Computed values

fluorinated m-HfO2(001) (7.6 bridging F nm⁻²), recoil ejection of HfF2 from the surface, one trajectory at a recoil energy of 15.49 eV, collective outward-normal kick to HfF2 including bridging ligands, 4 Hf-O and 2 F-Hf surface bonds, Hf 1.13 Å below the highest atom, 1.06 nm² cell, 0 K, departing species defined as the kicked atoms and any ligands hanging on them, excluding any that split off / r2SCAN molecular dynamics (remark: may be off, as the trajectory didn't conserve energy well) / E⊥ of the departing fragment at 171.31 fs 1.29 eV / E⊥ of the departing fragment at 219.21 fs 0.81 eV / E⊥ of the departing fragment at 284.89 fs 0.50 eV
slab of Si(100)-(2×1) with each dimer atom capped by one H and HCl subsequently added at an areal density of 2.5 nm⁻², recoil ejection of Cl from the surface, kick along the outward normal to the Cl atom, which has 1 Cl-Si bond to the surface and is outermost, 1.18 nm² cell at 0 K, one trajectory after a recoil of 4.792 eV, the departing fragment being the kicked atoms with any ligands that hung on them, less any that have broken away / r2SCAN molecular dynamics / E⊥ of the departing fragment at 10.2 fs 4.23 eV / E⊥ of the departing fragment at 22.09 fs 3.03 eV / E⊥ of the departing fragment at 35.26 fs 1.82 eV / E⊥ of the departing fragment at 57.26 fs 0.46 eV / E⊥ of the departing fragment at 118.86 fs 0.17 eV / E⊥ of the departing fragment at 190.52 fs 0.40 eV
initially clean Mo(110) with 4.8 N atoms added per nm², recoil ejection of MoN from the surface, single trajectory, E_recoil = 10.92 eV, whole-group kick of MoN (shared ligands counted) outward along the normal, 10 Mo-Mo + 1 Mo-N + 2 N-Mo anchoring bonds, Mo depth 0.94 Å below the highest atom, 0.84 nm² cell at 0 K, departing fragment = kicked atoms + attached ligands − anything broken off / r2SCAN molecular dynamics / E⊥ of the departing fragment at 13.41 fs 8.95 eV / E⊥ of the departing fragment at 26.62 fs 6.55 eV / E⊥ of the departing fragment at 43.37 fs 4.48 eV / E⊥ of the departing fragment at 59.32 fs 4.62 eV / E⊥ of the departing fragment at 78.97 fs 3.54 eV / E⊥ of the departing fragment at 104.23 fs 1.09 eV